{"formula": "B2Ba2CaPt7", "sg": "C2/m, No. 12", "case": "neutral missing Pt atom (VPt) (12-fold site), simulation box of 36 atoms", "xc": "HSE", "density of states within about 0.4 eV of the Fermi level [states/eV per atom]": 0.200}
{"formula": "TiNi4Al5", "sg": "P4/mmm", "case": "(110) surface, 8.0 Å film", "xc": "PET-OMat-S (machine-learned potential)", "surface energy [J/m²]": 1.59}